Calculated properties

According to r2SCAN+rVV10, Ba2CdBr6 (space group P21/c) has a vibrational free energy (50 K) of 15 meV/atom, a vibrational free energy (100 K) of 7 meV/atom, a vibrational free energy (200 K) of -25 meV/atom, a vibrational free energy (298 K) of -70 meV/atom, a vibrational free energy (600 K) of -250 meV/atom and a vibrational free energy (1000 K) of -549 meV/atom. At the r²SCAN level, PbB5O7F3 (space group Cmc21) shows a mean phonon frequency (Pb) of 77 cm-1, a mean phonon frequency (B) of 888 cm-1, a mean phonon frequency (O) of 592 cm-1 and a mean phonon frequency (F) of 344 cm-1. At the HSE06 + SOC level, electrons in YOF (space group P21/c) shows a Seebeck coefficient at 900 K (doping 1e+18 per cm³) of -567 μV/K, a Seebeck coefficient at 900 K (doping 1e+19 per cm³) of -370 μV/K, a Seebeck coefficient at 900 K (doping 1e+20 per cm³) of -188 μV/K and a Seebeck coefficient at 900 K (doping 1e+21 per cm³) of -90 μV/K. According to r2SCAN+U, CoSnF₆ (space group R3̄, rhombohedral) (at a temperature of 600 K) has a lattice thermal conductivity of 2.7 W/(m K), an isotopically pure lattice thermal conductivity of 2.7 W/(m K), a lattice thermal conductivity in 100 nm grains of 2.4 W/(m K), a lattice thermal diffusivity of 0.92 mm²/s, an isochoric heat capacity of 2.93 MJ/(m³ K) and a heat capacity weighted anharmonic linewidth percent of frequency of 7.3.